## 5-layer stack of MoS2 in AbA BcB AbA BcB CbC stacking, site letters run upward through the stack, cations lowercase and anions uppercase
r²SCAN+rVV10 results
remark: not checked against measurements
average electrostatic potential at the atoms of layer 2 relative to those of layer 1 (layers numbered from the bottom): -45.9 mV
electron transfer into layer 2 from the underlying layer 1: 1.70 ×10¹² cm⁻²
average electrostatic potential at the atoms of layer 3 relative to those of layer 2 (layers numbered from the bottom): 54.7 mV
electron transfer into layer 3 from the underlying layer 2: -1.81 ×10¹² cm⁻²
average electrostatic potential at the atoms of layer 4 relative to those of layer 3 (layers numbered from the bottom): -56.1 mV
electron transfer into layer 4 from the underlying layer 3: 1.80 ×10¹² cm⁻²

## 6-layer WS<sub>2</sub> with AbA BcB CaC AbA BcB CaC stacking, site letters run upward through the stack, cations lowercase and anions uppercase
LDA results
remark: not checked against measurements
average electrostatic potential at the atoms of layer 2 relative to those of layer 1 (layers numbered from the bottom): -67.1 mV
average electrostatic potential at the atoms of layer 3 relative to those of layer 2 (layers numbered from the bottom): -79.0 mV
average electrostatic potential at the atoms of layer 4 relative to those of layer 3 (layers numbered from the bottom): -78.6 mV
average electrostatic potential at the atoms of layer 5 relative to those of layer 4 (layers numbered from the bottom): -78.7 mV
average electrostatic potential at the atoms of layer 6 relative to those of layer 5 (layers numbered from the bottom): -91.4 mV